DFT results

With r²SCAN+rVV10, we obtain for a substrate-free HfO₂ film with a thickness of 5 cation layers, cut parallel to the (111) plane of the polar Pca21 crystal (polar axis c, 1×2 cell, with 3 × (OH⁻ added on the positive face and H⁺ added on the negative face) per 90 Å² cell) (remark: not checked against measurements; sensitive to the arrangement of H) an electron potential energy in vacuum outside the positive polar surface minus that outside the negative one of 0.84 eV and a Δ(E_vac − E_VBM) relative to the bare film (bulk VBM, mean of the two faces) of -1.18 eV.
With LDA on r²SCAN+rVV10 geometries, we obtain for a substrate-free Hf₀.₅Zr₀.₅O₂ film with a thickness of 6 cation layers, cut parallel to the (001) plane of the polar Pca21 crystal (polar axis c, Hf and Zr in alternate planes, with 1 × (OH⁻ added on the positive face and H⁺ added on the negative face) per 26 Å² cell) (remark: not checked against measurements; sensitive to the arrangement of H) an electron potential energy in vacuum outside the positive polar surface minus that outside the negative one of 0.15 eV.